DFT results

Task: estimate the PBEsol on HSE06 geometries result for the In-N pair (In_Hf–N_O) in m-hafnium oxide (charge +3, spin 1/2, on the O site with 3 Hf at a mean 2.08 Å, about C1 symmetry, nucleus: Hf with 6 O at 2.06 to 2.16 Å and 1 N at 2.43 Å, 2.43 Å from the atom with the most spin).
Answer: ∫(ρ↑ − ρ↓) dV over the atom's Voronoi cell -0.002 electrons

Task: estimate the DD-PBE0 on HSE06 geometries result for Ga on Hf's site next to N on O's site in HfZrO4 (space group Pc) (polar orthorhombic phase, Hf and Zr in alternate (001) planes, charge +1, spin 1/2, on the O site with 2 Hf and 1 Zr at a mean 2.11 Å, about C1 symmetry, nucleus: Hf with 7 O at 2.08 to 2.30 Å, 3.07 Å from the atom with the most spin).
Answer: ∫(ρ↑ − ρ↓) dV over the atom's Voronoi cell 0.008 electrons

Task: estimate the r2SCAN on HSE06 geometries result for the F-Ge pair (F_O–Ge_La) in hexagonal lanthanum oxide (charge -1, spin 1/2, on the O site with 4 La at a mean 2.39 Å, about C1 symmetry, nucleus: La with 7 O at 2.34 to 3.10 Å, 3.72 Å from the atom with the most spin) (remark: this charge is never the stable one).
Answer: ∫(ρ↑ − ρ↓) dV over the atom's Voronoi cell 0.033 electrons

Q: What does DD-PBE0 on HSE06 geometries give for Au on Si's site next to Se on Si's site in diamond cubic Si (space group Fd-3m) (charge +2, spin 1/2, about Cs symmetry, nucleus: Si with 4 Si at 2.35 to 2.36 Å, 3.76 Å from the atom with the most spin, mean of 2 alike)?
A: The ∫(ρ↑ − ρ↓) dV over the atom's Voronoi cell is 0.032 electrons.

Q: What does DD-PBE0 on HSE06 geometries give for a C-on-Si antisite paired with vanadium at the Si position in 4H-silicon carbide (space group P63mc) (4H polytype, charge 0, spin 1/2, on the quasi-cubic site of Si and the quasi-cubic site of Si, about C1 symmetry, nucleus: V with 4 C at 1.96 to 1.99 Å, part of the defect and with the most spin)?
A: The ∫(ρ↑ − ρ↓) dV over the atom's Voronoi cell is 0.982 electrons.